DFT results

Compound	Space group	Functional	Volume [Å³/atom]
CdGaBr5	C2/c	r²SCAN+rVV10	32.4
Ce3NdY2N6	No. 12	DFT-r2SCAN	15.9
TiNiIrGa	No. 119	DFT-r2SCAN	13.4
Ca3Mg2Cu2Sb4	No. 164	r²SCAN+rVV10	25.1